Computed values

LAK ΔSCF on r²SCAN geometries run on amorphous In-Ga-Zn oxide (In:Ga:Zn = 1:1:2), Zn atom (with a share of the trapped electrons; neighbours O at 1.96, 1.99 and 2.48 Å; nearest metal Zn at 2.40 Å; 1.63 Å from the defect) at an O vacancy (charge 0; the missing O was bonded to 1 In, 1 Ga and 2 Zn; nearest metals Zn at 1.6 Å, Zn at 1.7 Å, In at 2.1 Å, Ga at 2.9 Å and Ga at 3.7 Å) (remark: not checked against measurements; a learned potential made the glass; includes a lasting rearrangement of the glass) finished: ΔBE(Zn 2p) relative to the Zn mean in the defect-free film = 0.12 eV
HSE06 ΔSCF on r²SCAN geometries run on amorphous-phase InGaZnO₄, Zn atom (neighbours O at 1.93, 1.94, 2.04 and 2.08 Å; nearest metal Zn at 2.90 Å; 2.61 Å from the defect) at interstitial H (charge +1; as a hydroxyl; nearest metals Zn at 2.3 Å, Ga at 2.5 Å, Zn at 2.6 Å, Ga at 2.7 Å and Zn at 3.4 Å) (remark: not checked against measurements; a learned potential made the glass; without the cell's charged background, about 0.2 eV higher per unit of positive charge) finished: ΔBE(Zn 2p) relative to the Zn mean in the defect-free film = 0.45 eV